At the DD-r2SCANH with spin-orbit coupling level, the rhodium uranium oxide Rh$_{2}$UO$_{6}$ (P4$_{2}$/mnm) shows an excess of the least direct gap over the band gap by DD-r2SCANH of 0.07 eV. At the DD-r2SCANH with spin-orbit coupling level, Cu$_{7}$PS$_{6}$ (P2$_{1}$3) shows an excess of the least direct gap over the band gap by DD-r2SCANH of 0.00 eV. At the DD-r2SCANH with spin-orbit coupling level, the scandium gallium oxide ScGaO$_{3}$ (P6$_{3}$cm) shows an excess of the least direct gap over the band gap by DD-r2SCANH of 0.12 eV. According to DD-r2SCANH with spin-orbit coupling, Zn3BeTe4 (I-42m) has an excess of the least direct gap over the band gap by DD-r2SCANH of 0.08 eV.